Computed values

## bare W(100), one impact of a neutral 8 eV He atom, incident along the normal, on a line that passes 1.46 Å from W at the top and 1.59 Å from W at the top, slab at 0 K, at the moment of the greatest force on the projectile
r2SCAN+rVV10 on r2SCAN geometries results
remark: not checked against measurements; one trajectory, not a mean
potential energy (relative to the slab at rest and the projectile far away): 6.28 eV

## bare Pt(111), one impact of a neutral 6.8 eV Xe atom, incident at 45° from the normal, on a line that passes 1.59 Å from Pt at the top and 1.69 Å from Pt at the top, slab at 0 K, at the moment of the greatest force on the projectile
r2SCAN+rVV10 on r2SCAN geometries results
remark: not checked against measurements; one trajectory, not a mean
potential energy (relative to the slab at rest and the projectile far away): 2.10 eV

## F-terminated Si(100)-(2×1) (one F per dimer atom), one impact of a neutral 35 eV Ar atom, incident along the normal, aimed at a point 0.1 Å from the highest Si atom, on a line that passes 0.59 Å from F 1.5 Å above the top and 0.10 Å from Si at the top, slab at 0 K, at the moment of the greatest force on the projectile
r2SCAN+rVV10 on r2SCAN geometries results
remark: not checked against measurements; one trajectory, not a mean
potential energy (relative to the slab at rest and the projectile far away): 11.39 eV